Calculated properties

Task: estimate the DFT (r2SCAN) result for rhombohedral perovskite BiAlO3.
Answer: Frohlich mass (hole) 2.2 m_e and Frohlich mass (electron) 0.39 m_e

Task: estimate the r2SCAN with spin–orbit coupling result for hole carriers in cubic silicon dicarbodiimide in Pn-3m, #224.
Answer: Seebeck coefficient at 600 K (doping 1e+18 per cm³) 775 μV/K, Seebeck coefficient at 600 K (doping 1e+19 per cm³) 577 μV/K, Seebeck coefficient at 600 K (doping 1e+20 per cm³) 378 μV/K and Seebeck coefficient at 600 K (doping 1e+21 per cm³) 179 μV/K

Q: What does DFT (r2SCAN) give for orthorhombic BaTe2O6 in Cmcm, #63 (calculated at 300 K)?
A: The median speed (heat carriers along the worst direction) is 2.0 km/s and the median lifetime (heat carriers along the worst direction) is 7.4 ps.

Q: What does DFT (r2SCAN) give for CaSeO4 in Cmce?
A: The mean phonon frequency (Ca) is 207 cm-1, the mean phonon frequency (Se) is 342 cm-1 and the mean phonon frequency (O) is 446 cm-1.

Q: What does r2SCAN and r2SCAN+rVV10 give for rhombohedral CuAlP2Se6 in R3, #146 (remark: signs depend on the cell's orientation)?
A: The Pockels coefficient (r33) is 1.83 pm/V, the Pockels coefficient (r22) is 1.50 pm/V, the Pockels coefficient (r51) is -0.44 pm/V, the Pockels coefficient (r13) is -0.37 pm/V, the Pockels coefficient (r11) is -0.23 pm/V and the Pockels coefficient (r41) is -0.02 pm/V.

Task: estimate the DFT (r2SCAN) result for rhombohedral SrAl2Sb2O7 in R32, #155 (remark: signs depend on the cell's orientation).
Answer: piezoelectric strain coefficient (d11) -2.7 pC/N and piezoelectric strain coefficient (d14) -2.3 pC/N

Task: estimate the r2SCAN with spin–orbit coupling result for holes in CaCl2·6H2O in P321.
Answer: Seebeck coefficient at 900 K (doping 1e+18 per cm³) 791 μV/K, Seebeck coefficient at 900 K (doping 1e+19 per cm³) 592 μV/K, Seebeck coefficient at 900 K (doping 1e+20 per cm³) 394 μV/K and Seebeck coefficient at 900 K (doping 1e+21 per cm³) 194 μV/K

Q: What does DFT (r2SCAN) give for monoclinic KYbSiS4 in P21, #4 (remark: without LO-TO splitting)?
A: The highest zone-center phonon frequency is 547 cm-1.